When Bi at the Zn position in MgZnSe₂ (magnesium zinc selenide) in #115 (ordered alloy, at the chemical-potential limit that minimizes the defect formation energy, μ_Bi = 0 eV and μ_Zn = -0.93 eV referenced to the elements) is calculated with r2SCAN+rVV10 with HSE06 band edges (remark: not checked against measurements), the formation energy with Fermi level at valence band top (charge +1) is -0.46 eV, the formation energy with Fermi level at valence band top (charge -1) is 4.43 eV, the formation energy with Fermi level at valence band top (charge -2) is 7.80 eV and the formation energy with Fermi level in mid gap is 1.01 eV.

We ran r2SCAN on an O atom (bonded to 3 In and 1 Ga; 2.91 Å from the defect) (the higher in shift of 2 such) at an O vacancy holding one H (charge +1; as H on metal; the missing O was bonded to 4 In; nearest metals In at 2.2 Å, In at 2.4 Å, In at 2.6 Å, In at 2.7 Å and Ga at 2.9 Å) in indium gallium oxide (amorphous, 3 In per 1 Ga) (remark: not checked against measurements; a learned potential made the glass; without the cell's charged background, about 0.2 eV higher per unit of positive charge; with the core hole its sign may differ) and found that its initial-state O 1s binding-energy shift (relative to its element's mean in the defect-free film) is 0.30 eV and its initial-state O 1s binding-energy shift (relative to the same atom without the defect) is 0.13 eV.

We ran HSE06 ΔSCF on r2SCAN+rVV10 geometries on a surface Hf atom (bonded to 7 O; 2.0 Å below the adsorbate-free surface's top heavy atom) beside reacted HF (split into F (on Hf) and H (on O)) on hydroxylated (-111) surface of monoclinic HfO₂ (2.3 terminal OH/nm², 2.3 bridging OH/nm², 2.3 H₂O/nm²) (coverage = 0.76/nm2) (remark: its lab check passed, but had no case like this; other products may be lower; less sure for a transition metal in a compound) and found that its core-level Hf 4f7/2 binding-energy shift (relative to the substrate's own line) is 0.30 eV.

When a Si dangling bond (backed by three O) with B in place of the Si near the interface of nitrided SiO2 on Si(001) (5.9 Å into the amorphous SiO2 from interface 1) is calculated with HISS (remark: one site in one model; not checked against measurements), the passivation reaction energy (negative if exothermic) exchanging atoms with α-rhombohedral B and Si (Fermi level at mid-gap of Si) is -1.15 eV.

When Hf–O bond cleavage in Hf(OH)₃-OHf(OH)₃ (a cluster model of HfO₂) by HF₂⁻ in aqueous solution (no further explicit waters, etchant at 1 mol/L, a path on which the metal first binds the new group) is calculated with ωB97M-V/C-PCM//B3LYP-D4 (remark: this method missed its lab check; includes the metal's uptake of water; the metal may hold too few waters; with so few waters the separated reactants lie too high, so the etchant seems too reactive; forms with a further bridge, which can be much lower, were left out), the Gibbs energy of the second transition state relative to the separated reactants (Hf-F forms, 25 °C) is -67.5 kJ/mol, the Gibbs energy of the second intermediate relative to the separated reactants (with the bond whole and a new group other than water on the metal, 25 °C) is -159.3 kJ/mol and the Gibbs energy of the third transition state relative to the separated reactants (H transfer, 25 °C) is -101.2 kJ/mol.

We ran RPBE on a single cobalt adatom at a close-packed step of Ta(110) (remark: functionals disagree on its spin) and found that its energy at the step's foot relative to the terrace is -0.497 eV.

We ran PBEsol ΔSCF on r2SCAN+rVV10 geometries on a C atom (in C5H9N2, which has no bond to the surface; bonded to H and 2 N) of reacted 1,3-dimethylimidazol-2-ylidene (turned into C5H9N2 (with H from the slab, with no bond to the surface)) on anatase TiO₂(001) hydroxylated to 4.7 terminal OH groups/nm² (coverage = 0.78/nm2) (remark: the real surface's full reconstruction is left out; other products may be lower) and found that its core-level C 1s binding energy (from the vacuum level of the adsorbate-free surface, calibrated to one measured line) is 293.34 eV.

When the bimolecular gas-phase exchange SiF₂(CH₃)₂ + Al(CH₃)₃ → SiF(CH₃)₃ + Al(CH₃)₂F is calculated with PW6B95-D3(BJ)//ωB97X-D3(BJ) (remark: not checked against measurements), the activation enthalpy at 298 K (from separated reactants, singlet path) is 50.4 kJ/mol.

When Al(CH₃CH(CH₂)CH₃)2F on the Al termination of NiAl(100) is calculated with rev-vdW-DF2 (remark: some starts fell apart, so it may be short-lived), the shortest bond from adsorbate Al to surface Al is 2.65 Å, the shortest bond from adsorbate F to surface Al is 1.81 Å, the Al-C bond length within the adsorbate is 2.00 Å, the longest C-C bond length within the adsorbate is 1.53 Å, the C-H bond length within the adsorbate is 1.14 Å and the Al-F bond length within the adsorbate is 1.92 Å.

When the reaction H(g) + CH3* → CH4(g) (abstraction by a radical) at a surface C atom on diamond (110) face with all other surface sites capped by H atoms (next to an H-covered C atom, in-plane cell area 1.07 nm²) is calculated with transition-state theory on ωB97M-V//r2SCAN+rVV10 (remark: r2SCAN+rVV10 missed its lab check on barriers), the log10 of the rate of crossing the barrier in s⁻¹ (from the gas at 1 Torr, per free site, 700 °C) is -0.8, the log10 of the rate of crossing the barrier in s⁻¹ (from the gas at 1 Torr, per free site, 900 °C) is 0.3 and the log10 of the rate of crossing the barrier in s⁻¹ (from the gas at 1 Torr, per free site, 1100 °C) is 1.0.

When gaseous MoCl(NCMe)2 (name: bis(acetonitrile)chloromolybdenum) is calculated with G0W0@ωB97X-D3(BJ)//ωB97X-D3(BJ) (remark: not checked against measurements), the binding energy of occupied level 7 (counted from the highest, with levels of like energy grouped) is 11.9 eV, the binding energy of occupied level 8 (counted from the highest, with levels of like energy grouped) is 12.0 eV, the binding energy of occupied level 9 (counted from the highest, with levels of like energy grouped) is 12.1 eV, the binding energy of occupied level 10 (counted from the highest, with levels of like energy grouped) is 12.9 eV, the binding energy of occupied level 11 (counted from the highest, with levels of like energy grouped) is 13.4 eV and the binding energy of occupied level 12 (counted from the highest, with levels of like energy grouped) is 13.9 eV.

We ran ωB97M-V/SMD//B3LYP-D4 on water attack on SiH(SiH₃)(OH)-H (a cluster analogue of silicon) with Si–H bond rupture in aqueous media (3 additional explicit water molecules, pure water, associative mechanism) (remark: this method missed its lab check) and found that its gas-phase electronic part of the Gibbs energy barrier at 25 °C is 54.0 kJ/mol, its continuum solvation part of the Gibbs energy barrier at 25 °C is 7.5 kJ/mol, its zero-point part of the Gibbs energy barrier at 25 °C is -0.8 kJ/mol, its thermal enthalpy part of the Gibbs energy barrier at 25 °C is -4.2 kJ/mol and its entropic (-TΔS) part of the Gibbs energy barrier at 25 °C is 49.0 kJ/mol.

We ran r2SCAN+rVV10 on the etch step (*NH)Si(CH3)3 + HF(g) + H2O(g) → *NH2 + H2O(g) + SiF(CH3)3(g) (HF breaking the last Si-N back bond, with H2O as the proton's relay) on SiO₂(101) surface in the α-cristobalite phase with a silanol number of 4.9 OH/nm² (single silanols) (simulation cell of 1.63 nm²) (remark: a proton is already shared or passed in the adsorbed state) and found that its zero-point correction to the co-adsorption energy of both molecules before reaction is 0.20 eV.

When cyclo[C(CF₃)CHC(CF₃)OSiO]* ring-opening to SiOC(CF₃)(CHC(CF₃)(O))* over Ir(111) is calculated with RPBE//rev-vdW-DF2, the activation barrier from the adsorbed reactant is 0.82 eV.

We ran ωB97M-V//ωB97X-D3(BJ) on the reactant complex (RC) for the ligand-exchange reaction InF₃ + Ga(CH₃)₃ → In(CH₃)F₂ + Ga(CH₃)₂F in the gas phase (singlet spin state) (remark: not checked against measurements) and found that its enthalpy at 298 K relative to the separated reactants is -62.0 kJ/mol.

When two-step (AB) thermal ALD of W on single-crystal W(110), A = WOCl₄, B = HCOOH (doses: 10 Pa for 2 s then 100 Pa for 10 s, with 5 s purges) is calculated with a mean-field microkinetic model on r2SCAN+rVV10//rev-vdW-DF2 (worse than guessing on published processes) (remark: this model missed its lab check; saturation is unsure, as dense layers rebuild the surface; no growth of W, with solid W17O47 favoured; that may be false, as this functional puts deposition too far uphill), the net W growth per cycle (400 °C) is 0.00 atoms/nm².

When the reactant complex of the gas-phase ligand exchange AlH(CH3CH(CH3)O)(CH3) + BH3 → AlH2(CH3CH(CH3)O) + BH2CH3 (singlet) is calculated with PBE0-D3(BJ)//ωB97X-D3(BJ) (remark: not checked against measurements), the enthalpy at 298 K relative to the separated reactants is -180.4 kJ/mol.

When Au at the Hf position in HZO (HfZrO₄) in #7 (spin-polarized, total moment 0 μB at charge state -3 and 1 μB at charge state -4) is calculated with HISS (remark: it has rearranged away from the named sites; one charge is never the lowest (negative U); such values missed their lab check), the vertical photoionization energy (electron release from charge -4) is 2.14 eV.

When γ-InSe (R3m) with P on 3.12% of the Se sites (5.3×10²⁰ cm⁻³) (bulk layered crystal, periodic array of neutral dopants, site beside 3 In (in its layer's lower half, along z), at the undoped r2SCAN+rVV10 lattice, site symmetry 3m, no spin-orbit coupling) is calculated with LAK on r2SCAN+rVV10 geometries (remark: not checked against measurements; another form is close in energy, and other methods may prefer it), the shift of the valence band edge on doping (aligned at the host's cores) is 0.134 eV, the spectral weight kept by the valence band edge is 90 %, the share of the valence band edge on P is 8.8 %, the shift of the conduction band edge on doping (aligned at the host's cores) is 0.055 eV, the spectral weight kept by the conduction band edge is 99 % and the share of the conduction band edge on P is 1.0 %.

When a near-interface Si dangling bond with three C back-bonds at SiO₂/4H-SiC(1-100) (0.2 Å into the 4H-SiC from interface 1, total charge 0, reaction: Si• + H2O → Si-OH + H) is calculated with HSE06 (remark: one path at one site in one model; the products have a lower arrangement; not checked against measurements), the reverse barrier is 0.65 eV and the reaction energy (final less initial state) is 0.60 eV.

We ran HSE06 on r2SCAN geometries on SiGe (F-43m) at 6.25% V occupancy of the Ge site (1.5×10²¹ V atoms per cm³) (ordered alloy, periodically repeated neutral dopants, lattice constants fixed at the undoped r2SCAN values, no SOC) (remark: not checked against measurements; its carriers are neither clearly free nor bound; the valence band edge is ill-defined) and found that its shift on doping of the lowest level into which the valence band edge splits (majority spin) is -0.308 eV, its spectral weight of the lowest level into which the valence band edge splits (majority spin) is 78 %, its shift on doping of the second-lowest level into which the valence band edge splits (majority spin) is 1.482 eV, its spectral weight of the second-lowest level into which the valence band edge splits (majority spin) is 8 %, its shift on doping of the third-lowest level into which the valence band edge splits (majority spin) is 2.178 eV and its spectral weight of the third-lowest level into which the valence band edge splits (majority spin) is 11 %.

We ran rev-vdW-DF2 with HSE06 band edges on the Pt interstitial in tausonite (STO) (using elemental reference phases for the atomic chemical potentials) (remark: a lower state may be missing; not checked against measurements) and found that its formation energy with Fermi level in mid gap is 3.49 eV and its most stable charge with Fermi level in mid gap is 2 e.

We ran HSE06 on r2SCAN geometries on a Zn atom (bonded to 4 O; to 5 O without the defect; 2.57 Å from the defect) at an O vacancy (charge 0; the missing O was bonded to 2 In and 2 Zn; nearest metals In at 1.8 Å, In at 1.9 Å, Zn at 2.0 Å, Zn at 2.6 Å and Ga at 3.7 Å) in amorphous In-Ga-Zn oxide (In:Ga:Zn = 5:1:6) (remark: such values missed their lab check; a learned potential made the glass) and found that its quadrupole coupling C_Q of ⁶⁷Zn is 14.0 MHz.

We ran r2SCAN on a Zn atom (bonded to 5 O at 1.95 to 2.17 Å) in amorphous InGaZnO4 (cooled at 3 K/ps) (defect-free, quenched sample 6) (remark: such values missed their lab check; a learned potential made the glass; the sign means little, as η is near 1) and found that its quadrupole coupling C_Q of ⁶⁷Zn is 17.6 MHz and its field-gradient asymmetry η is 1.

When SiH₂Cl₂(ads) on Si-terminated t-WSi₂(112) (F precoverage = 14.5 nm⁻²) (in-plane cell area 1.24 nm²) is calculated with rev-vdW-DF2 (remark: the surface itself rearranges; the layer rearranges into a lower form than its reference; the layer has a lower arrangement that the search missed; may include a further rebuilding of the surface), the longest Cl-Si bond length within the adsorbate is 2.07 Å and the Si-H bond length within the adsorbate is 1.48 Å.

We ran TASK on H at an interstitial site near the interface between the WSe₂ monolayer and its amorphous HfO₂ overlayer (5.6 Å from interface 2 in a-HfO₂, bonded to 1 O for q = +1 and to 3 Hf for q = -1) (remark: one site in one model; the same calculation in HSE06 missed its lab check) and found that its effective correlation energy U (charge 0) is -4.04 eV.

When a C atom (in CH3; bonded to 3 H, and to Si of the surface; one of 2 alike) of reacted InMe3 (split into CH3In (on N) and 2 × CH3 (on Si)) on clean β-Si₃N₄(10-10) surface (coverage = 0.76/nm2) is calculated with r2SCAN ΔSCF on r2SCAN+rVV10 geometries (remark: its lab check passed, but had no case like this; other products may be lower), the core-level C 1s binding energy (from the vacuum level of the adsorbate-free surface, calibrated to one measured line) is 290.34 eV.

When an O atom (bonded to 4 In; 2.38 Å from the defect) at an O vacancy (charge +2; the missing O was bonded to 4 In; nearest metals In at 2.2 Å, In at 2.3 Å, In at 2.3 Å, In at 2.5 Å and In at 3.6 Å) in amorphous In-Ga oxide (In:Ga = 2:1) is calculated with r2SCAN (remark: not checked against measurements; a learned potential made the glass; without the cell's charged background, about 0.2 eV higher per unit of positive charge; with the core hole its sign may differ), the initial-state O 1s binding-energy shift (relative to its element's mean in the defect-free film) is 0.58 eV and the initial-state O 1s binding-energy shift (relative to the same atom without the defect) is 0.46 eV.

When O interstitial near the amorphous HfO₂/amorphous In₂O₃ interface (1.1 Å into the amorphous In2O3 from interface 2, bonded to 2 In + 1 O at charge +2, bonded to 1 Hf + 3 In at charge -2) is calculated with HISS (remark: one site in one model; one charge is only metastable; the glass itself may hold the carrier; includes a wider rearrangement of the stack; the defect moves or rebonds away from this site; not converged with the cell's size; its depth differs with its charge; the same calculation in HSE06 missed its lab check), the transition level above valence band of amorphous In2O3 (+2/+1) is 3.01 eV.

When Li migration by the vacancy mechanism in Ru2Al3 in I4/mmm (on Al's site, paired with a vacancy of Al, rich limits set by the pure elements or spontaneous vacancies, ignoring other compounds) is calculated with optB86b-vdW on r2SCAN geometries (remark: the same calculation in r2SCAN missed its lab check; an upper bound; diffusion in real samples may be far faster), the activation energy of diffusion with equilibrium vacancies (Ru-rich) is 2.73 eV and the activation energy of diffusion with equilibrium vacancies (Al-rich) is 3.84 eV.

We ran r2SCAN on Pd at the Cu(111)/N-terminated wurtzite AlN(000-1) coincidence interface (substitution at the most open Cu site, coverage one solute per 0.72 nm², 13 and 9 surface cells matched, relative rotation 13.9°, AlN strained -2.2% and -2.2%) (remark: not checked against measurements; an idealized interface, with no sites tried inside the AlN; the cell's two interfaces act on each other across the thin layer) and found that its segregation energy from a substitutional site in bulk Cu (negative if bound) is 0.52 eV.

We ran r2SCAN + one-dimensional multiphonon theory with HSE06 coupling on Na at the Ga position in beta-gallium(III) oxide in #12 (Ga site with 6 O ligands, mean bond length 2.00 Å, net spin moment 1 μB when the charge is +1 and 0 μB when it is 0) (remark: the spin is unsure; the host also self-traps holes; such values missed their lab check badly, and real capture can be far faster) and found that its direct multiphonon capture cross-section at 300 K (hole capture at charge 0) is 1.5e-15 cm².